Computed values

With ωB97M-V/SMD//B3LYP-D4, we obtain for the reaction of HCl with InCl2(H2O)–SbH2 (model compound for InSb) that cleaves the In–Sb linkage in aqueous solution (3 further explicit waters, etchant at 1 mol/L, its parts already together, a path on which the metal first binds the new group) (remark: this method missed its lab check; includes the metal's uptake of water; the metal may hold too few waters) an electronic energy of the reactant complex relative to the separated reactants of -49.5 kJ/mol, an electronic energy of the first transition state relative to the separated reactants (In-Cl forms) of -38.4 kJ/mol, an electronic energy of the first intermediate relative to the separated reactants (with the bond whole and a new group other than water on the metal) of -70.3 kJ/mol, an electronic energy of the second transition state relative to the separated reactants (2 H transfers) of 24.1 kJ/mol, an electronic energy of the second intermediate relative to the separated reactants (with the bond whole and a new group other than water on the metal) of -38.6 kJ/mol and an electronic energy of the third transition state relative to the separated reactants (In-Sb breaks) of -29.9 kJ/mol.
Calculations on the aqueous cleavage of the Ga-O bond of GaF2(H2O)-OGa(OH)2(H2O) (a cluster model of Ga2O3) by H3PO4 (3 further explicit waters, etchant at 1 mol/L, a path on which the metal first binds the new group) with ωB97M-V/SMD//B3LYP-D4 (remark: this method missed its lab check; includes the metal's uptake of water; the metal may hold too few waters; forms with a further bridge, which can be much lower, were left out) yield an electronic energy of the reactant complex relative to the separated reactants of -114.1 kJ/mol, an electronic energy of the first transition state relative to the separated reactants (Ga-O forms) of -88.4 kJ/mol, an electronic energy of the first intermediate relative to the separated reactants (with the bond whole and a new group other than water on the metal) of -106.6 kJ/mol, an electronic energy of the second transition state relative to the separated reactants (3 H transfers) of -99.5 kJ/mol, an electronic energy of the second intermediate relative to the separated reactants (with the bond whole and a new group other than water on the metal) of -141.5 kJ/mol and an electronic energy of the third transition state relative to the separated reactants (Ga-O breaks) of -100.4 kJ/mol.
Calculations on the aqueous cleavage of the Si-O bond of Si(C3H7)(OH)2-OSiH3 (a cluster model of a low-k film or a silane's monolayer) by water (3 further explicit waters, in pure water, associative path) with ωB97M-V/SMD//B3LYP-D4 (remark: this method missed its lab check) yield an electronic energy of the reactant complex relative to the separated reactants of -38.8 kJ/mol, an electronic energy of the first transition state relative to the separated reactants (Si-O forms and 2 H transfers) of 45.5 kJ/mol, an electronic energy of the intermediate relative to the separated reactants (adduct) of 41.5 kJ/mol, an electronic energy of the second transition state relative to the separated reactants (Si-O breaks and 2 H transfers) of 54.1 kJ/mol and an electronic energy of the product complex relative to the separated reactants of -24.3 kJ/mol.
Calculations on the aqueous cleavage of the Si-O bond of Si(OH)2F-OSiH3 (a cluster model of SiO2) by HF (no further explicit waters, etchant at 1 mol/L, associative path) with ωB97M-V/SMD//B3LYP-D4 (remark: this method missed its lab check) yield an electronic energy of the reactant complex relative to the separated reactants of -25.0 kJ/mol, an electronic energy of the first transition state relative to the separated reactants (Si-F forms and H transfer) of 47.4 kJ/mol, an electronic energy of the first intermediate relative to the separated reactants (adduct) of -46.3 kJ/mol, an electronic energy of the second transition state relative to the separated reactants (H transfer) of 57.3 kJ/mol, an electronic energy of the second intermediate relative to the separated reactants (adduct) of -27.7 kJ/mol and an electronic energy of the product complex relative to the separated reactants of -40.3 kJ/mol.
With ωB97M-V/SMD//B3LYP-D4, we obtain for the aqueous cleavage of the Si-O bond of Si(C3H7)(OH)2-OSiH3 (a cluster model of a low-k film or a silane's monolayer) by HF (3 further explicit waters, etchant at 1 mol/L, associative path) (remark: this method missed its lab check) an electronic energy of the reactant complex relative to the separated reactants of -35.1 kJ/mol, an electronic energy of the first transition state relative to the separated reactants (Si-F forms and H transfer) of 1.1 kJ/mol, an electronic energy of the first intermediate relative to the separated reactants (adduct) of -8.2 kJ/mol, an electronic energy of the second transition state relative to the separated reactants (H transfer) of -7.7 kJ/mol, an electronic energy of the second intermediate relative to the separated reactants (adduct) of -19.7 kJ/mol and an electronic energy of the third transition state relative to the separated reactants (Si-O breaks) of -16.6 kJ/mol.
Calculations on the aqueous cleavage of the Si-N bond of Si(CH3)3-NHSiH3 (a cluster model of SiCN) by HF2⁻ (3 further explicit waters, etchant at 1 mol/L, associative path) with ωB97M-V/SMD//B3LYP-D4 (remark: this method missed its lab check) yield an electronic energy of the reactant complex relative to the separated reactants of -34.2 kJ/mol, an electronic energy of the first transition state relative to the separated reactants (Si-F forms) of 12.9 kJ/mol, an electronic energy of the intermediate relative to the separated reactants (adduct) of -21.3 kJ/mol, an electronic energy of the second transition state relative to the separated reactants (Si-N breaks) of -19.5 kJ/mol and an electronic energy of the product complex relative to the separated reactants of -65.0 kJ/mol.
Calculations on the aqueous cleavage of the Zn-O bond of Zn(OH)(H2O)2-OSn(OH)3 (a cluster model of an oxide of In, Ga, Zn or Sn, such as IGZO or ITO) by oxalic acid (3 further explicit waters, etchant at 1 mol/L, a path on which the metal first binds the new group) with ωB97M-V/SMD//B3LYP-D4 (remark: this method missed its lab check; includes the metal's uptake of water; the metal may hold too few waters; forms with a further bridge, which can be much lower, were left out) yield an electronic energy of the reactant complex relative to the separated reactants of -209.0 kJ/mol, an electronic energy of the first transition state relative to the separated reactants (Zn-O forms) of -200.7 kJ/mol, an electronic energy of the first intermediate relative to the separated reactants (with the bond whole and a new group other than water on the metal) of -230.6 kJ/mol, an electronic energy of the second intermediate relative to the separated reactants (with the bond whole and a new group other than water on the metal) of -213.9 kJ/mol, an electronic energy of the third transition state relative to the separated reactants (Zn-O breaks) of -203.6 kJ/mol and an electronic energy of the product complex relative to the separated reactants of -207.7 kJ/mol.
With ωB97M-V/SMD//B3LYP-D4, we obtain for HF2⁻-mediated Si–Ge bond scission in the SiGe model cluster SiH2(OH)-GeH3 in water (3 further explicit waters, etchant at 1 mol/L, associative path) (remark: this method missed its lab check) an electronic energy of the reactant complex relative to the separated reactants of -41.5 kJ/mol, an electronic energy of the first transition state relative to the separated reactants (Si-F forms and 2 H transfers) of 0.7 kJ/mol, an electronic energy of the first intermediate relative to the separated reactants (adduct) of -30.1 kJ/mol, an electronic energy of the second transition state relative to the separated reactants (Si-Ge breaks) of -14.8 kJ/mol, an electronic energy of the second intermediate relative to the separated reactants (with the bond broken and a new group on the center) of -29.2 kJ/mol and an electronic energy of the third transition state relative to the separated reactants (H transfer) of 2.3 kJ/mol.